| compound | symmetry | theory | result |
|---|---|---|---|
| tetragonal MoFr2F6 | I4/mmm, #139 | r2SCAN+U | mean Bader charge (Fr) 0.96 e; mean Bader charge (Mo) 2.59 e; mean Bader charge (F) -0.75 e |
| orthorhombic ReSbOF10 | Cmmm, #65 | r2SCAN+rVV10 | mean Bader charge (Re) 3.38 e; mean Bader charge (Sb) 3.39 e; mean Bader charge (O) -0.56 e; mean Bader charge (F) -0.62 e |
| Rb2LiGaAs2 | Ibam | r2SCAN+rVV10 | mean Bader charge (Rb) 0.72 e; mean Bader charge (Li) 0.87 e; mean Bader charge (Ga) 0.62 e; mean Bader charge (As) -1.47 e |
| hexagonal TlMgY | P-62m, #189 | DFT-r2SCAN | mean Bader charge (Y) 1.56 e; mean Bader charge (Mg) 1.37 e; mean Bader charge (Tl) -2.93 e |
| monoclinic Cm5Ru2O12 | C2/m, #12 | DFT-r2SCAN | mean Bader charge (Cm) 2.14 e; mean Bader charge (Ru) 1.92 e; mean Bader charge (O) -1.21 e |
| tetragonal Ga6InZn2 | P4/mmm, #123 | DFT-r2SCAN | mean Bader charge (Zn) -0.08 e; mean Bader charge (In) 0.28 e; mean Bader charge (Ga) -0.02 e |
| Ca3PbPo4 | Pmmm | r2SCAN+rVV10 | mean Bader charge (Ca) 1.45 e; mean Bader charge (Pb) 0.69 e; mean Bader charge (Po) -1.26 e |
| monoclinic IrCo | C2/m, #12 | DFT-r2SCAN | mean Bader charge (Co) 0.40 e; mean Bader charge (Ir) -0.40 e |
| orthorhombic GaNiV4 | Cmmm, #65 | DFT-r2SCAN | mean Bader charge (V) 0.32 e; mean Bader charge (Ni) -0.86 e; mean Bader charge (Ga) -0.43 e |
| trigonal ReAgNaCl6 | P-31c, #163 | r2SCAN+rVV10 | mean Bader charge (Na) 0.88 e; mean Bader charge (Ag) 0.68 e; mean Bader charge (Re) 1.82 e; mean Bader charge (Cl) -0.56 e |
| tetragonal AlNb4B | P4/mcc, #124 | DFT-r2SCAN | mean Bader charge (Nb) 0.48 e; mean Bader charge (Al) -0.46 e; mean Bader charge (B) -1.48 e |
| rhombohedral Pd2BaGe | R-3m, #166 | DFT-r2SCAN | mean Bader charge (Ba) 1.28 e; mean Bader charge (Pd) -0.60 e; mean Bader charge (Ge) -0.08 e |
| rhombohedral Au3Ba8Si43 | R32, #155 | DFT-r2SCAN | mean Bader charge (Ba) 1.31 e; mean Bader charge (Au) -1.20 e; mean Bader charge (Si) -0.16 e |
| La3PdAg2 | Cmmm | DFT-r2SCAN | mean Bader charge (La) 1.32 e; mean Bader charge (Pd) -1.61 e; mean Bader charge (Ag) -1.17 e |
| triclinic C13H13ClCuN2O2 | P-1, #2 | r2SCAN+rVV10 | mean Bader charge (N) -1.33 e; mean Bader charge (H) 0.12 e; mean Bader charge (Cu) 1.07 e; mean Bader charge (C) 0.24 e; mean Bader charge (O) -1.19 e; mean Bader charge (Cl) -0.65 e |
| orthorhombic CrMoB | Pmma, #51 | DFT-r2SCAN | mean Bader charge (Mo) 0.56 e; mean Bader charge (Cr) 0.50 e; mean Bader charge (B) -1.07 e |